Computed values

V₆O₁₃ in C2/m, monoclinic | r2SCAN+U | volumetric strain ΔV/V0 due to filling with Li: 7.3 % | average Li intercalation voltage: 2.66 V | energy above the convex hull of competing phases when fully loaded with lithium: 53 meV/atom | number of Li atoms inserted per formula unit: 2 | average binding energy per Li atom in the voids: 2.66 eV
V₃O₇ in C2/c, monoclinic | r2SCAN+U | volumetric strain ΔV/V0 due to filling with Li: 4.1 % | average Li intercalation voltage: 2.99 V | energy above the convex hull of competing phases when fully loaded with lithium: 40 meV/atom | number of Li atoms inserted per formula unit: 0.67 | average binding energy per Li atom in the voids: 2.99 eV
KUO3 in Pm-3m | DFT (r2SCAN) | volumetric strain ΔV/V0 due to filling with Li: 78.1 % | average Li intercalation voltage: -0.05 V | average binding energy per Li atom in the voids: -0.05 eV | energy above the convex hull of competing phases when fully loaded with lithium: 169 meV/atom
K₂U₂O₇ in P2₁/c, monoclinic | DFT (r2SCAN) | volumetric strain ΔV/V0 due to filling with Li: 3.7 % | average Li intercalation voltage: 1.67 V | average binding energy per Li atom in the voids: 1.67 eV | number of Li atoms inserted per formula unit: 2 | energy above the convex hull of competing phases when fully loaded with lithium: 61 meV/atom